DFT results

At the revPBE level, HfN in P63/mmc (+1.2% uniaxial strain along [0001]) (remark: doubtful) shows an average electron speed at the Fermi level of 4.946 10⁵ m/s.

According to WC, NiS in Fm-3m (-1% biaxial strain in the (001) plane) has an average electron speed at the Fermi level of 7.099 10⁵ m/s.

According to DFT-PBEsol, AuNiPdSn in P3m1 has an average electron speed at the Fermi level of 3.806 10⁵ m/s.

At the rSCAN level, AuSn2 in Fm-3m (on the lattice of AuGa2) (remark: doubtful) shows an average electron speed at the Fermi level of 10.48 10⁵ m/s.

At the DFT-r2SCAN level, cadmium in Fm-3m (remark: doubtful) shows an average electron speed at the Fermi level of 15.59 10⁵ m/s.

At the SCAN level, AuInSe2 in P3m1 (remark: doubtful) shows an average electron speed at the Fermi level of 3.913 10⁵ m/s.

According to DFT-r2SCAN, TmCd in Pm-3m (on the lattice of TmZn) has an average electron speed at the Fermi level of 0.971 10⁵ m/s, a spin polarisation of the electronic states near the Fermi level of -86.06 % and a highest spin magnetic moment among all atomic sites of 1.493 Bohr magnetons.

According to r2SCAN+D3(BJ), GaZn in P-6m2 (on the lattice of CdZn) (remark: doubtful) has an average electron speed at the Fermi level of 15.33 10⁵ m/s.

At the DFT-PBEsol level, AuCuCl2 in P4/mmm (on the lattice of AgCuCl2) shows an average electron speed at the Fermi level of 3.172 10⁵ m/s.

At the DFT-PBE level, TiTaN2 in P4/mmm (remark: doubtful) shows an average electron speed at the Fermi level of 7.740 10⁵ m/s.

According to DFT (LDA), molybdenum diarsenide in I4/mmm (remark: doubtful) has an average electron speed at the Fermi level of 5.661 10⁵ m/s.

At the PBE+D3(BJ) level, simple cubic germanium in Pm-3m (remark: doubtful) shows an average electron speed at the Fermi level of 14.20 10⁵ m/s.

According to DFT-PBEsol, L12 TiPd3 in Pm-3m has an average electron speed at the Fermi level of 2.515 10⁵ m/s.

According to optB88-vdW, α′-Ag3In has an average electron speed at the Fermi level of 11.82 10⁵ m/s.

At the DFT-PBE level, delafossite PtCoO2 (-1.5% biaxial strain in the (0001) plane) shows an average electron speed at the Fermi level of 5.351 10⁵ m/s, an energy relative to the unstrained structure of 6.702 meV atom⁻¹ and an average in-plane normal stress (+ tensile, − compressive) of -6.595 GPa.

According to DFT-PBE, Al2CoNi in P4/mmm (remark: doubtful) has an average electron speed at the Fermi level of 4.762 10⁵ m/s.

According to DFT-PBEsol, EuSnN2 in P3m1 has an average electron speed at the Fermi level of 0.879 10⁵ m/s and a highest spin magnetic moment among all atomic sites of 6.330 Bohr magnetons.

At the DFT-PBEsol level, SnPb in Fm-3m (on the lattice of SnSb) (remark: doubtful) shows an average electron speed at the Fermi level of 15.13 10⁵ m/s.

At the DFT (LDA) level, Co2FeTl in Fm-3m (on the lattice of Co2FeAl) shows an average electron speed at the Fermi level of 2.955 10⁵ m/s and a highest spin magnetic moment among all atomic sites of 2.596 Bohr magnetons.

At the DFT (LDA) level, arsenic in Pm-3m shows an average electron speed at the Fermi level of 16.86 10⁵ m/s.

According to DFT (LDA), NiCu in C2/m (+2.4% uniaxial strain along [010]) has an average electron speed at the Fermi level of 2.334 10⁵ m/s, an energy relative to the unstrained structure of 3.477 meV atom⁻¹ and a uniaxial tensile stress (negative in compression) of 4.400 GPa.

According to DFT-PBE, CoPtSi2 in Pmm2 has an average electron speed at the Fermi level of 3.567 10⁵ m/s.

According to LDA (VWN), LiMg in P4/mmm (remark: doubtful) has an average electron speed at the Fermi level of 9.022 10⁵ m/s.

According to DFT-r2SCAN, hcp magnesium in P63/mmc (at 0.5 GPa) (remark: doubtful) has an average electron speed at the Fermi level of 9.230 10⁵ m/s.

According to DFT-r2SCAN, Ga in Cmce (remark: doubtful) has an average electron speed at the Fermi level of 8.269 10⁵ m/s.

At the revTPSS level, hafnium ditelluride in P-3m1 (remark: doubtful) shows an average electron speed at the Fermi level of 5.191 10⁵ m/s.

According to SCAN, La3Sc in Imm2 has an average electron speed at the Fermi level of 1.959 10⁵ m/s.

At the DFT-r2SCAN level, hexagonal close-packed rhenium (remark: doubtful) shows an average electron speed at the Fermi level of 5.256 10⁵ m/s.

According to DFT-r2SCAN, SnCdSe2 in P4/mmm (remark: doubtful) has an average electron speed at the Fermi level of 7.119 10⁵ m/s.

According to r2SCAN+rVV10, WRuAgAl in F-43m has an average electron speed at the Fermi level of 3.056 10⁵ m/s.

At the DFT-PBE level, NiCu2Zn in P4/mmm (+3% uniaxial strain along [001]) (remark: doubtful) shows an average electron speed at the Fermi level of 5.752 10⁵ m/s.

According to rSCAN, NaPb in P4/mmm (remark: doubtful) has an average electron speed at the Fermi level of 11.20 10⁵ m/s.